Computed values

- amorphous Ga0.9B0.1O1.5 on 4H-SiC: DFT (r2SCAN) (remark: a learned potential made the glass) volumetric mass density of the gate dielectric 4.685 g/cm3, high-frequency dielectric constant of the insulator 3.257